{"formula": "Mg3Zn2O5", "sg": "Immm", "case": "at 2 GPa", "xc": "PET-OMat-S (machine-learned potential)", "average volume per atom [Å3/atom]": 10}
{"formula": "ordered ZnS0.4Se0.2Te0.4", "sg": "R3m", "case": "+1.5% uniaxial strain parallel to [1-100]", "xc": "Stillinger-Weber (force field)", "min. optical phonon freq. at Γ (imag. as negative) [cm⁻¹]": 42.51}
{"formula": "ZrAu", "sg": "P4/nmm", "xc": "MACE-MPA-0 (machine-learned potential)", "average volume per atom [Å3/atom]": 20}
{"formula": "Li3ReO4", "sg": "I-42m", "case": "at 10 GPa", "xc": "HSE06", "calculated E_g (direct) [eV]": 1.755}
{"formula": "Ni4N", "sg": "Pm-3m", "case": "+1.2% biaxial strain in the (001) plane", "xc": "MS-B86bl", "remark": "doubtful: the cells may be in different spin or electronic states, so their differences needn't come from the stated change", "net magnetic moment μ [μB/atom]": 0.3}
{"formula": "MgZrN2", "sg": "R-3m", "case": "at 5 GPa", "xc": "PBEsol", "average volume per atom [Å3/atom]": 11}
{"formula": "Ti2NbSb", "sg": "P4/mmm", "xc": "MACE-MPA-0 (machine-learned potential)", "min. optical phonon freq. at Γ (imag. as negative) [cm⁻¹]": 110.6}
{"formula": "LaYPt2", "sg": "Amm2", "case": "+1.6% biaxial strain in the (001) plane", "xc": "MACE-MPA-0 (machine-learned potential)", "remark": "without LO-TO splitting", "top zone-centre optical mode [cm⁻¹]": 133}